{"compound": "LiCa4GaAs4", "space_group": "P21", "method": "r²SCAN", "rigidity modulus [GPa]": 31, "Young's modulus [GPa]": 75}
{"compound": "Cr3Re2C4", "space_group": "R3m", "method": "GGA-PBEsol", "rigidity modulus [GPa]": 262, "Young's modulus [GPa]": 639}
{"compound": "InTa3Se6", "space_group": "P-62m", "method": "GGA-PBEsol", "rigidity modulus [GPa]": 25, "Young's modulus [GPa]": 62}
{"compound": "tetragonal cerium dicarbide", "system": "spin-restricted", "method": "r²SCAN", "rigidity modulus [GPa]": 31.8, "Young's modulus [GPa]": 86.9}
{"compound": "mullite-type Bi2Al4O9", "method": "r²SCAN", "rigidity modulus [GPa]": 79, "Young's modulus [GPa]": 194}
{"compound": "HgCdSbP3", "space_group": "P41", "method": "r²SCAN", "rigidity modulus [GPa]": 23, "Young's modulus [GPa]": 60}
{"compound": "InMoS2", "space_group": "R-3m", "method": "r²SCAN+rVV10", "rigidity modulus [GPa]": 25, "Young's modulus [GPa]": 64}
{"compound": "LaPrNiN2", "space_group": "Pnma", "method": "r²SCAN", "rigidity modulus [GPa]": 61, "Young's modulus [GPa]": 158}